Within rev-vdW-DF2, an ordered monolayer of the phosphonic acid C2H7O3P (R-PO(OH)2 → RPO3H* + ½ H2, R = ethyl) on pristine Cu(100) (5.26 molecules per square nanometre, with 2 in the computational cell) (remark: this kind of calculation missed its lab check; a proton has passed between the heads, so the equation gives their average form) is found to have a monolayer height, measured from the uncoated surface's highest atom to the molecules' highest atom with H omitted of 5.6 Å.